Simulation summary

* Hg4Pb3Pd3 (Im-3m): r²SCAN+rVV10 net magnetization 0.00 μB per atom
* AgCuF6K2 (P21/c): DFT (r2SCAN) calculated smallest direct gap 0.45 eV
* CrO3Sc (R3c): DFT (r2SCAN) largest altermagnetic band splitting 0.12 eV, E(lowest non-altermagnetic order) − E(lowest altermagnetic order) 2.8 meV per magnetic atom
* tetragonal AsCuMn: DFT-PBE theoretical density 7.40 g cm⁻³, energy above the lowest-energy combination of other phases 114 meV atom⁻¹, cohesive energy 3.52 eV atom⁻¹, N(E_F) 0.26 per eV per atom
* OsSiZr (P-62m): DFT (r2SCAN) theoretical density 10.75 g cm⁻³, energy above the lowest-energy combination of other phases 14 meV atom⁻¹, cohesive energy 7.06 eV atom⁻¹, N(E_F) 0.44 per eV per atom
* K2FeSiO4 (Pc): r²SCAN+U formation energy per atom -2.33 eV atom⁻¹
* K3BeH5 (Pnma): r²SCAN+rVV10 volume 16.3 A^3/atom
* Ba2Br5In (I4/mcm): r²SCAN+rVV10 theoretical density 4.83 g cm⁻³, energy above the lowest-energy combination of other phases 72 meV atom⁻¹, cohesive energy 3.84 eV atom⁻¹
* Zr2CuH2 (I4/mmm): rev-vdW-DF2 theoretical density 6.63 g cm⁻³, energy above the lowest-energy combination of other phases 38 meV atom⁻¹, N(E_F) 0.78 per eV per atom
* BeN4P2 (P21/m): DFT-PBE formation energy per atom -0.51 eV atom⁻¹
* CaFeTe4Y (Pmm2): DFT (r2SCAN) net magnetization 0.00 μB per atom
* Nb2Ni6B7 (P-3): DFT-PBE volume 9.3 A^3/atom